Computed values

Q: What does DFT-r2SCAN give for a neutral antimony-on-palladium antisite defect (next to 2 Mg, 7 Pd and 3 Sb) in MgPd4Sb in No. 12 (simulation box of 36 atoms)?
A: The electronic density of states near the Fermi level (within about 0.4 eV) is 0.354 states/eV per atom.

Task: estimate the DFT-r2SCAN result for a neutral magnesium vacancy in MgY4AuZn2 in No. 166 (simulation box of 32 atoms).
Answer: electronic density of states near the Fermi level (within about 0.4 eV) 0.745 states/eV per atom